Crystal & Space group & Method & Lowest q = 0 optical phonon frequency ν_opt (minus sign if imaginary) [cm^-1] \\
\hline
trigonal Al1 In1 N4 Sc2 & P3m1 & DFT-HSE06 & 89.23 \\